Computed values

ZnAgNiLa2 (0 0 1) (space group #11), 6.9 Å thick film by HSE06 => density of states within about 0.2 eV of the Fermi level 0.661 states/eV per atom
rhombohedral beta-CuCNS, Ni-on-Cu substitution, 1 out of 8 by vdW-DF2 (remark: doubtful: the moment doesn't fit the electron count, so bands are partly filled on this k-mesh) => net spin moment of the cell 0.850 μB, largest spin moment on one atom 0.539 μB
Rh4FeZrMg2 (space group #123), In-on-Mg substitution (site 2 of 2), 1 out of 8 by r2SCAN+rVV10 (remark: doubtful: it includes the strain energy of another functional's geometry) => substitution energy -0.33 eV
AlGaIn4N6 (space group #143), neutral N monovacancy (next to 1 Al and 3 In), 36-atom supercell, elemental reference states by r2SCAN+D3(BJ) (remark: doubtful: it includes the strain energy of another functional's geometry) => formation energy 2.52 eV
Nb5Si3 (space group #69), Ga-on-Nb substitution (site 1 of 3), 1 out of 20 by rMS-RPBEl => density of states within about 0.4 eV of the Fermi level 0.412 states/eV per atom
ordered In0.5Al0.5Se (space group #2) by HSE12s => electron effective mass 0.26 electron masses
Y2Sc2O (space group P4/mmm), neutral Sc vacancy (12-fold site), 30-atom cell by HISS => density of states within about 0.4 eV of the Fermi level 0.726 states/eV per atom
CuGa5Te8 (space group C2), Sb substituting for Te (site 1 of 4), 1 in 24 by r2SCAN => lattice constant a 8.420 Å, lattice constant b 11.91 Å, lattice constant c 8.449 Å, mean distance from the doped site to its 3 nearest neighbours 2.634 Å, change in volume per atom -0.558 %